Simulation summary

crystal; space group; case; functional; result; measured
rutile molybdenum dioxide(100) slab; P4₂/mnm; slab thickness = 4.7 Å; MACE-MPA-0 (machine-learned potential); surface formation energy 1.18 J m-2; -
PtPd₂(001) slab; I4/mmm; slab thickness = 11.9 Å; DFT-PBE; surface formation energy 1.55 J m-2; -
Mo₃CoB₃; Cmcm; point defect Mn_Co, 1 in every 6 substituted; DFT-PBEsol; substitution energy 0.47 eV; -
alpha-hafnium nitride chloride; -; two-dimensional crystal, N = 2 layers; PBE+D3(BJ); E_vac − E_CBM 4.00 eV; -
Fe2P-type Pt₂Ge(10-10) slab; -; slab thickness = 17.7 Å; DFT-PBE; E_vac − EF 4.99 eV; -
galena (PbS); Fm-3m; (001) surface, 9.0 Å film; hybrid DFT (HSE06); computed minimum direct energy gap 1.538 eV; bulk PbS (rocksalt, Fm-3m): smallest direct gap 0.41 eV (300 K)
RhCo; P-6m2; (11-20) surface, 6.6 Å film; MACE-MPA-0 (machine-learned potential); surface formation energy 2.32 J m-2; -
chalcopyrite AgGaS2; I-42d; Cd substituting for Ag, 12.5% Cd; DFT-PBE; "computed widest band gap in the vicinity of the Fermi level 0.982 eV; computed HOMO-LUMO gap 0.000 eV"; undoped AgGaS2 (I-42d): band gap 2.7 eV